DFT results

a-InGaO (In:Ga = 2:1), O atom (bonded to 3 In and 1 Ga; 3.99 Å from the defect) at interstitial H (charge -1; as a hydroxyl; nearest metals In at 2.6 Å, In at 2.8 Å, In at 2.8 Å, In at 2.8 Å and Ga at 2.8 Å) by HSE06 on r2SCAN geometries (remark: such values missed their lab check; a learned potential made the glass; metals trap two of the electrons, and in HSE06 such forms are almost never as stable as charge +1; includes a lasting rearrangement of the glass) -> nuclear quadrupole coupling constant C_Q of ¹⁷O 3.80 MHz